DFT results

Calculations on transgranular (lattice) diffusion of Fe in fcc Cu with r2SCAN (remark: this method missed its lab check) yield a Fe_Cu–V_Cu pair migration barrier of 0.79 eV.